First-principles data

Crystal; Space group; Theory; Result
La2Ti3O9; P21/m; r2SCANh; "optical dielectric constant 5.29; lowest optical phonon frequency at Γ -169 1/cm; highest zone-centre vibrational frequency including the LO shift 825 1/cm"
HgCdSeS; R3m; HSEsol; "optical dielectric constant 7.66; lowest optical phonon frequency at Γ 32 1/cm; highest zone-centre vibrational frequency including the LO shift 283 1/cm"
LiYMgMoN4; Pc; r2SCAN; "optical dielectric constant 5.50; lowest optical phonon frequency at Γ 100 1/cm; highest zone-centre vibrational frequency including the LO shift 875 1/cm; average frequency of the IR-active modes 304 1/cm"
tetragonal RbTaO3; -; r2SCAN; "optical dielectric constant 4.79; lowest optical phonon frequency at Γ 7 1/cm; highest zone-centre vibrational frequency including the LO shift 770 1/cm"
CaYB3O7; Cmm2; r2SCAN; "optical dielectric constant 3.29; lowest optical phonon frequency at Γ 135 1/cm; highest zone-centre vibrational frequency including the LO shift 1339 1/cm"
Ca3ZrTi2Si3O15; C2/c; PBE0; "optical dielectric constant 3.56; lowest optical phonon frequency at Γ 54 1/cm; highest zone-centre vibrational frequency including the LO shift 1022 1/cm"
HfZrO4; Cmmm; PBE0; "optical dielectric constant 4.19; lowest optical phonon frequency at Γ 116 1/cm; highest zone-centre vibrational frequency including the LO shift 796 1/cm"
GeS2; P42/nmc; r2SCAN; optical dielectric constant 5.63
SrSc4Si5O17; P21/m; r2SCAN0; "optical dielectric constant 2.97; lowest optical phonon frequency at Γ 50 1/cm; highest zone-centre vibrational frequency including the LO shift 1243 1/cm"
CsReO4; P21/c; PBE0; "optical dielectric constant 2.29; lowest optical phonon frequency at Γ 21 1/cm; highest zone-centre vibrational frequency including the LO shift 1031 1/cm"
HgBe3Te4; C2; HSEsol; "optical dielectric constant 7.81; lowest optical phonon frequency at Γ 43 1/cm; highest zone-centre vibrational frequency including the LO shift 507 1/cm"
Hg4MoO5; P2/c; r2SCAN; optical dielectric constant 6.69
CuTa2O6; C2/m; HSE06, on the structure from r2SCAN+U; optical dielectric constant 4.56
Al7O3(PO4)5; P1; r2SCAN; "optical dielectric constant 2.26; lowest optical phonon frequency at Γ 31 1/cm; highest zone-centre vibrational frequency including the LO shift 1281 1/cm"
NaBiSiS4; P4/nnc; r2SCAN; "optical dielectric constant 5.31; lowest optical phonon frequency at Γ 7 1/cm; highest zone-centre vibrational frequency including the LO shift 538 1/cm; lowest IR-active phonon frequency 7 1/cm"
ScNb3O6; R32; HSE06; "optical dielectric constant 8.62; lowest optical phonon frequency at Γ 225 1/cm; highest zone-centre vibrational frequency including the LO shift 743 1/cm"